Calculated properties

## Rh (Fm-3m, No. 225), vacancy-trapped phosphorus, P next to 12 Rh, including the vacancy's formation, P taken from PH3 with release of H2
r2SCAN+rVV10 on rescaled r2SCAN geometries results
remark: not checked against measurements
heat of solution without zero-point correction: -0.49 eV

## TaN (P-6m2, No. 187), one C atom captured by the N monovacancy, C next to 6 Ta, including the vacancy's formation, C taken from diamond, removed N referred to the pure element
r2SCAN+rVV10 on rescaled r2SCAN geometries results
remark: not checked against measurements
heat of solution without zero-point correction: 1.64 eV

## hydrogenated amorphous silicon carbonitride (SiCN:H) with 39% H (modelled as Si36N22C28H54), one Ar atom, at one cell's lowest site, centred 2.23 Å from the nearest atom of the undisturbed glass, closest contact Ar to H 2.72 Å
r2SCAN+rVV10 results
remark: not checked against measurements; the glass is a bond-switching model
dissolution energy (referenced to the free gas, negative if favorable): -0.15 eV
ZPE term in the dissolution energy: 0.01 eV

## Ta2N (P-31m), Li on Ta's site
DFT (r2SCAN) results
remark: not checked against measurements
Li impurity formation energy, referenced to bulk Li and bulk Ta: 0.91 eV

## amorphous SiBCN containing 8 atomic percent hydrogen (modeled as Si28B24N54C8H10), one Ar atom, at one cell's lowest site, centred 3.04 Å from the nearest atom of the undisturbed glass, closest contact Ar to H 3.03 Å
r2SCAN+rVV10 results
remark: not checked against measurements; the glass is a bond-switching model
dissolution energy (referenced to the free gas, negative if favorable): -0.30 eV
ZPE term in the dissolution energy: 0.01 eV

## single Co impurity in hydrogenated a-SiC with 42% H, charge 0, mean over cells' lowest sites
DFT (r2SCAN) results
remark: not checked against measurements; the glass is a bond-switching model; the glass settled further in some cells
dissolution energy relative to bulk Co: 1.45 eV
solution energy relative to an isolated Co atom: -3.17 eV

## CoSi2 (Fm-3m, No. 225), Al_Si, rich limits set by the pure elements or spontaneous vacancies, ignoring other compounds
RPBE on r2SCAN geometries results
remark: not checked against measurements
Al impurity formation energy in the Co-rich limit, referenced to bulk Al: -0.49 eV
Al impurity formation energy in the Si-rich limit, referenced to bulk Al: 0.13 eV

## TiSi2 (Fddd, No. 70), C_i, most stable site, C next to 4 Si, C taken from diamond
DFT (r2SCAN) results
remark: not checked against measurements
heat of solution without zero-point correction: 1.97 eV

## amorphous-phase Si4O5N2, one CO2 molecule, at one cell's lowest site, centred 2.72 Å from the nearest atom of the undisturbed glass, closest contact C to O 2.74 Å
r2SCAN+rVV10 results
remark: not checked against measurements; a learned potential made the glass; for the intact gas, which may also react with the glass
dissolution energy (referenced to the free gas, negative if favorable): -0.52 eV
ZPE term in the dissolution energy: 0.03 eV

## a-SiC:H with 42 at.% H (modeled as Si40C44H60), one He atom, at one cell's lowest site, centred 2.31 Å from the nearest atom of the undisturbed glass, closest contact He to H 2.35 Å
r2SCAN+rVV10 results
remark: not checked against measurements; the glass is a bond-switching model
dissolution energy (referenced to the free gas, negative if favorable): 0.00 eV
ZPE term in the dissolution energy: 0.02 eV

## NiAl (Pm-3m), Ar trapped at a vacancy of Al, Ar next to 8 Ni and 6 Al, including the vacancy's formation, Ar taken from Ar gas, removed Al referred to the pure element
DFT (r2SCAN) results
remark: not checked against measurements
heat of solution without zero-point correction: 8.58 eV
ZPE-corrected solution energy: 8.61 eV

## Re (P63/mmc, No. 194), Si_Re
optB86b-vdW on r2SCAN geometries results
remark: not checked against measurements
dissolution energy of Si, referenced to bulk Si: 0.12 eV